[HSE06 on r2SCAN geometries] a-In2O3, O atom (bonded to 4 In; 2.87 Å from the defect) at interstitial H (charge +1; as a hydroxyl; nearest metals In at 2.6 Å, In at 2.8 Å, In at 2.9 Å, In at 3.2 Å and In at 3.3 Å) (remark: such values missed their lab check; a learned potential made the glass): quadrupole coupling C_Q of ¹⁷O = -2.28 MHz
[HSE] monoclinic P21/c ZrO2 co-doped with Sr (3.12%) and Mo (3.12%) on the cation sublattice, zero stress, one Zr30SrMoO64 special quasirandom structure (SQS): mean static permittivity (at fixed strain) = 20.5, lowest principal static permittivity (at fixed strain) = 16.8, middle principal static permittivity (at fixed strain) = 21.4, highest principal static permittivity (at fixed strain) = 23.5
[r2SCAN+rVV10] amorphous Si3N4 with NH2 and NH (rearranged, 6.9 HF adsorbed per nm²), removal of one surface atom as SiF4(g), in-plane supercell area: 1.16 nm2 (remark: not checked against measurements; a rebuilt layer, which a real surface needn't reach; an upper bound; one patch of a glass that a learned potential made): removal energy (at the easiest site found, with any ligands taken from the surface) = 4.46 eV
[RPBE on r2SCAN geometries] NiSi (nickel monosilicide) (space group Pnma), Ti on the Si site (Ti_{Si}) (remark: not checked against measurements): solution energy (against bulk Ti and bulk Si) = 0.56 eV
[RPBE//rev-vdW-DF2] Ni(111) with adsorbed CH2C(CH)OH (remark: the same calculation in rev-vdW-DF2 missed its lab check): formation energy (against CH4(g), H2O(g) and H2(g)) = 4.58 eV
[transition-state theory on optB88-vdW//r2SCAN+rVV10] amorphous SiO2 with 4.1 OH/nm², reaction [C2H3O2]* + MoOF4 → F* + [C2H3O2]MoOF3 at a full inhibitor layer of acetic acid (bound by AcOH + OH* → C2H3O2* + H2O; 3.4 per nm²), less one molecule per cell,, cell footprint 1.45 nm², gas pressure set to 10 Pa (remark: not checked against measurements; from a constrained structure, not a true saddle; one patch of a glass that a learned potential made; the slab has a lower form; with estimated vibrations): log10 of the net rate per site in s⁻¹, ignoring competing reactions (250 °C) = 3.4, log10 of the net rate per site in s⁻¹, ignoring competing reactions (400 °C) = 2.5, log10 of the net rate per site in s⁻¹, ignoring competing reactions (550 °C) = 2.0
[r²SCAN] carbon at the coincidence-lattice interface between Ru(0001) and the Ta-terminated (0001) face of WC-type TaN, one solute atom per 1.01 nm², with TaN strained 2.2% and 2.2% to fit a 16:13 surface-cell match at 13.9° rotation (remark: not checked against measurements; an idealized interface, with no sites tried inside the TaN; the host has moments that may be an artifact; the conductor would break within itself first): free-surface segregation energy from an interstitial site in bulk Ru (negative if bound) (solute on the Ru fracture surface) = -1.76 eV
[r2SCAN+rVV10] Cu(100) with a terrace Cl coverage of 1.0 nm⁻², etch step *Cu + *Cl → CuCl(g) (the Cu is an adatom, and takes Cl from the terrace), in-plane supercell area: 1.01 nm2: zero-point correction to the activation barrier = -0.01 eV, zero-point correction to the reaction energy (to the separated products) = -0.03 eV
[r2SCAN-D4/SMD//B3LYP-D4] cleavage of the Si–O bond of Si(OSiH3)2(CH3)–OSiH3, a molecular model of a low-κ organosilicate dielectric, by a pair of HF molecules in water, 3 additional explicit water molecules, 1 M preassociated etchant, direct pathway without adduct formation (remark: this method missed its lab check): Gibbs energy barrier at 25 °C (largest rise from the reactants or any minimum reached first) = 65.4 kJ/mol, log10 of the Eyring rate per bond in s⁻¹ (25 °C, 1 mol/L of preassociated etchant) = 1.3
[HSE06 on r2SCAN geometries] amorphous InGaZnO_x (In/Ga/Zn molar ratio 2/1/2), Zn atom (bonded to 4 O; 3.61 Å from the defect) at interstitial H (charge +1; as a hydroxyl; nearest metals Ga at 2.3 Å, Ga at 2.5 Å, Zn at 2.7 Å, Ga at 3.3 Å and In at 3.3 Å) (remark: such values missed their lab check; a learned potential made the glass; includes a lasting rearrangement of the glass): quadrupole coupling C_Q of ⁶⁷Zn = 17.7 MHz
[transition-state theory on ωB97M(2)//PBE0-D3(BJ)] gas-phase reaction PH2(nPr) → PH3 + propene (remark: not checked against measurements): log10 of the high-pressure rate constant in s⁻¹ (200 °C) = -19.8, log10 of the high-pressure rate constant in s⁻¹ (300 °C) = -13.9, log10 of the high-pressure rate constant in s⁻¹ (400 °C) = -9.8
[r²SCAN] amorphous InGaZnO_x (In/Ga/Zn molar ratio 1/3/2), Ga atom (neighbours O at 1.81, 1.87, 1.88 and 1.88 Å; nearest metal Zn at 2.89 Å; 3.08 Å from the defect) at interstitial H (charge 0; as H on metal; nearest metals Zn at 1.9 Å, In at 2.2 Å, Ga at 2.2 Å, Ga at 3.1 Å and Ga at 3.3 Å) (remark: a learned potential made the glass; the structure isn't a minimum in HSE06; this form is never the stable one in HSE06): net s spin on the atom (in its PAW sphere) = -0.001 electrons, net p spin on the atom (in its PAW sphere) = -0.003 electrons, net d spin on the atom (in its PAW sphere) = 0.003 electrons